Within PBEsol+D3(BJ), C4H4P8 (#14) is found to have a density of states within about 0.4 eV of the Fermi level of 0.183 states/eV per atom.